crystal  symmetry  method  result
tetragonal BaLaFeTaO6  I-4, No. 82  SCAN+rVV10  magnetic moment 0.40 Bohr magnetons per atom
rhombohedral trinickel carbide  -  rSCAN  DOS near E_F (about ±0.2 eV) 0.621 states/eV per atom